Simulation summary

1. Ca3RhO6 (space group Fm-3m): AM05 calculated band gap 0.0 eV
2. ZnSeO4 (space group I41/a): r2SCAN meta-GGA electron effective mass 0.37 electron masses
3. BaSrHg2Sb2 (space group P-3m1): r2SCAN meta-GGA lattice constant a 5.199 Å, lattice constant c 8.256 Å, density 7.473 g/cm³, mean distance to the nearest neighbour 3.202 Å, shortest distance from Hg to its first shell of neighbours 3.046 Å, longest distance from Hg to its first shell of neighbours 3.480 Å
4. La4Ir3Cu (space group Pmm2): PET-OMat-S (machine-learned potential) formation energy -0.6 eV per atom
5. NbS (space group P-6m2), ε_biax = -2% in the (10-10) plane: HSE06 hybrid DFT density of states within about 0.2 eV of the Fermi level 0.480 states/eV per atom, mean Fermi velocity 7.026 10⁵ m/s, energy relative to the unstrained cell 15.12 meV/atom, mean in-plane stress, positive in tension -8.325 GPa
6. Cd2Ge3O8 (space group C2/m), -2.4% uniaxial strain along [100]: CHGNet 0.3.0 (machine-learned potential) energy relative to the unstrained cell 2.432 meV/atom, uniaxial stress, positive in tension -2.687 GPa
7. Mn3Ni (space group Pm-3n): MEAM (force field) bulk modulus 145 GPa
8. Hf3Zr3Ta2N2 (space group Fmmm): rev-vdW-DF2 density of states within about 0.2 eV of the Fermi level 0.593 states/eV per atom